DFT results

compound	space group	case	method	remark	result
rhombohedral HfSnS2	R-3m, #166	neutral v_Sn, 36-site supercell	PBEsol	-	density of states within about 0.4 eV of the Fermi level 0.404 states/eV per atom
trigonal Li2PdBr6	P-31m, #162	neutral Li_i, relative to the pure elements, supercell of 27 atoms	LDA	doubtful: it includes the strain energy of another functional's geometry	defect formation energy -2.5 eV
hexagonal YPdSn	P-62m, #189	-	PBEsol	-	energy of formation -1.0 eV/atom
LiAgGa2S4	I-4	-	PBEsol	-	hole mass (harmonic mean over directions) 0.665 m_e; shear modulus (Hill average) 22.34 GPa; Young's modulus (Hill average) 59.35 GPa; elastic constant C11 77.67 GPa; elastic constant C12 46.09 GPa; elastic constant C13 49.40 GPa
monoclinic Pb3Sn3SeTe5	P2/m, #10	neutral v_Sn (next to 1 Se and 5 Te), 24-site supercell	r2SCAN	-	mean outward shift of the defect site's first shell of neighbours 0.106 Å; largest shift of a host atom 0.332 Å
D022 VPd3	I4/mmm, #139	Ti_V, 1/8 substitution	PET-OMat-S (machine-learned potential)	-	substitution energy -1.4 eV
hexagonal Sc3As2Te	P63/mmc, #194	Br_Te, 1/8 substitution	r2SCAN	-	lattice constant a 3.948 Å; lattice constant c 19.53 Å; mean distance from the doped site to its 6 nearest neighbours 3.030 Å; change in volume per atom -0.268 %
cubic AuNiSb	F-43m, #216	(110) surface, 10.6 Å thick	r2SCAN+rVV10	-	work function 4.9 eV